First-principles data

Rb$_{2}$Co$_{2}$NiS$_{4}$ [Fmmm, no. 69], (1 1 0) face, 7.3 Å film
functional: HSE12s
E$_{vac}$ − E$_{VBM}$: 4.34 eV

Rb$_{2}$Na$_{2}$ThO$_{4}$ [C2/m, no. 12], Pb substituting for Na, 1 in 6
functional: mBEEF
remark: doubtful: it includes the strain energy of another functional's geometry
ΔE$_{sub}$: 1.79 eV

chromium diboride [P6$_{3}$/mmc, no. 194], neutral Cr vacancy defect, 48-atom cell, Cr-rich
functional: DFT-r2SCAN
defect formation energy: 3.15 eV

Ga$_{3}$Al$_{3}$P$_{2}$As$_{4}$ [Pmm2, no. 25]
functional: PET-MAD-S 1.6 (machine-learned potential)
G$_{H}$: 42.58 GPa
E$_{Hill}$: 106.2 GPa
ν (Hill average): 0.247
empirically predicted hardness H$_{V}$: 6.429 GPa

Ti$_{3}$WAl$_{2}$ [P4/mmm, no. 123], neutral antisite Ti on the W sublattice, 24-atom cell, from the pure elements
functional: DFT-HSE06
remark: doubtful: it includes the strain energy of another functional's geometry
defect formation energy: 0.41 eV

CsBi$_{2}$F$_{7}$, (100)-cut slab, about 7 Å thick (on the ordered crystal's own axes)
functional: DFT-HSE06
electron affinity χ: 2.32 eV

ordered Mg$_{0.75}$Zn$_{0.25}$O [Cm, no. 8]
functional: DFT-PBEsol
calculated minimum direct band gap: 2.496 eV

IrSn$_{2}$ [Fm$\bar{3}$m, no. 225], (3 1 1) face, 7.7 Å film
functional: WC
remark: doubtful: it includes the strain energy of another functional's geometry
surface energy per unit area: 1.34 J m-2

LaBiRu$_{2}$O$_{6}$ [Imm2, no. 44], neutral O vacancy defect (site 3 of 3), 30-atom cell
functional: PBEsol+DMFT
highest long-lived on-site d-electron moment in the paramagnetic (PM) phase: 0.916 μB
max. instantaneous d moment: 1.624 μB

TiPtSTe$_{3}$ [P3m1, no. 156]
functional: r²SCAN+rVV10
D(E) averaged from about 0.4 eV below to about 0.4 eV above E$_{F}$: 0.522 states/eV per atom
spin polarization ratio near the Fermi energy: 29.84 %
largest single-site spin moment (m$_{max}$): 0.230 μB

Zr4CN3 [P4/mmm]
functional: r²SCAN+D3(BJ)
D(E) averaged from about 0.4 eV below to about 0.4 eV above E$_{F}$: 0.285 states/eV per atom

CaPtAs [P-6m2], neutral As vacancy, 24-atom cell
functional: DFT-PBEsol
remark: doubtful
D(E) averaged from about 0.4 eV below to about 0.4 eV above E$_{F}$: 0.482 states/eV per atom

MgPt$_{2}$Al [P4/mmm, no. 123]
functional: DFT-r2SCAN
unit-cell parameter a: 2.906 Å
c: 7.092 Å
ρ: 12.24 g/cm^3
⟨d$_{NN}$⟩: 2.660 Å
separation of the closest pair of atoms: 2.603 Å

SrMnZrN$_{3}$, (110)-cut slab, about 9 Å thick (on the ordered crystal's own axes), with Ba for the outermost Sr
functional: DFT-r2SCAN
remark: doubtful
electron affinity χ: 2.24 eV

PtNi2Cu3 [P3m1]
functional: DFT-PBEsol
elastic tensor component C$_{13}$: 124.4 GPa
elastic tensor component C$_{33}$: 339.8 GPa
elastic tensor component C$_{44}$: 67.22 GPa
largest single-site spin moment (m$_{max}$): 0.415 μB
ν (Hill average): 0.318
longitudinal sound velocity v$_{l}$ (polycrystalline): 5.212 km/s

Mg$_{2}$ScZn [I4/mmm, no. 139], (1 0 0) face, 4.5 Å film
functional: DFT-PBEsol
work function Φ: 3.67 eV